Simulation summary

anisotropic Eliashberg theory in PBEsol predicts that BiTh₂AcSb₂ [P3̄m1] has a superconducting temperature by anisotropic Eliashberg theory of 0.0 K.
anisotropic Eliashberg theory in PBEsol gives Ti₅ON₄ [R3̄m] a superconducting temperature by anisotropic Eliashberg theory of 21.2 K.
anisotropic Eliashberg theory in PBEsol predicts that Ba3SrSn3Si [Amm2] has a superconducting temperature by anisotropic Eliashberg theory of 0.0 K.
anisotropic Eliashberg theory in PBEsol gives Ga₂BaGe₂ [I4/mmm] a superconducting temperature by anisotropic Eliashberg theory of 0.9 K.
anisotropic Eliashberg theory in PBEsol predicts that WReB [Ima2] has a superconducting temperature by anisotropic Eliashberg theory of 6.1 K.
anisotropic Eliashberg theory in PBEsol predicts that MoTi₂B₂ [Cmmm] has a superconducting temperature by anisotropic Eliashberg theory of 1.1 K.
anisotropic Eliashberg theory in PBEsol gives ZnBa₂ [I4/mmm] a superconducting temperature by anisotropic Eliashberg theory of 1.1 K.
anisotropic Eliashberg theory in PBEsol gives GaMg₆Li [Amm2] a superconducting temperature by anisotropic Eliashberg theory of 0.0 K.
anisotropic Eliashberg theory in PBEsol predicts that PbTlAu [F4̄3m] has a superconducting temperature by anisotropic Eliashberg theory of 1.5 K.
anisotropic Eliashberg theory in PBEsol gives GaZr₃H [Pm3̄m] a superconducting temperature by anisotropic Eliashberg theory of 3.2 K.
anisotropic Eliashberg theory in PBEsol gives BiPdCa [F4̄3m] a superconducting temperature by anisotropic Eliashberg theory of 0.4 K.
anisotropic Eliashberg theory in PBEsol predicts that β-Ti3Au [Pm-3n] has a superconducting temperature by anisotropic Eliashberg theory of 0.3 K. Experiment gives it a superconducting temperature of 1 K (A15, highest reported at stoichiometric composition).
anisotropic Eliashberg theory in PBEsol predicts that Ga₂Tc₂LaB [P4/mmm] has a superconducting temperature by anisotropic Eliashberg theory of 0.1 K.
anisotropic Eliashberg theory in PBEsol predicts that RhLaGeSi [Cmcm] has a superconducting temperature by anisotropic Eliashberg theory of 2.7 K.
anisotropic Eliashberg theory in PBEsol predicts that Ir₃Mg₂Ge [P6₃/mmc] has a superconducting temperature by anisotropic Eliashberg theory of 10.4 K.
anisotropic Eliashberg theory in PBEsol predicts that SrGaSi [P63/mmc] has a superconducting temperature by anisotropic Eliashberg theory of 7.6 K.